| compound | space group | system | functional | surface energy [J/m2] |
|---|---|---|---|---|
| Ga4GeAs2S | I-42m | (102) surface | r2SCAN+rVV10 | 0.8 |